Simulation summary

compound & symmetry & theory & result \\
\hline
Ho11In6Ge4 & I4/mmm & r2SCAN & DOS at EF 0.39 per eV per atom \\
CaLaY14 & Amm2 & r2SCAN & magnetization M 0.07 μB per atom \\
HfNb5C4 & C2/m & r2SCAN & DOS at EF 0.37 per eV per atom \\
C6H6N4O8 & P-1 & r2SCAN+rVV10 & minimum carbon–hydrogen bond distance d_min 1.08 angstrom; minimum oxygen–nitrogen bond distance d_min 1.22 angstrom; N–N nearest-neighbor distance 1.38 angstrom; minimum carbon–oxygen bond distance d_min 1.41 angstrom \\
Cs2SrPuCl6 & Pmmn & r2SCAN+U & volume per atom 36.5 Å3/atom \\
La2Pt4GaP3 & P-4m2 & r2SCAN & Drude plasma frequency 4.07 eV; root-mean-square Fermi velocity 5.78 ×10⁵ m/s; resistivity–mean free path product (ρλ) 17.8 ×10⁻¹⁶ Ω m²; min. plasma freq. 3.28 eV; maximum plasma energy ħω_p 4.41 eV; figure of merit ρλ along the optimal transport axis 15.0 ×10⁻¹⁶ Ω m² \\
Ba8Ru3N8 & C2/m & r2SCAN & magnetization M 0.00 μB per atom \\
YSiO2N & Cmcm & r2SCAN & formation energy from the elements -2.88 eV atom⁻¹ \\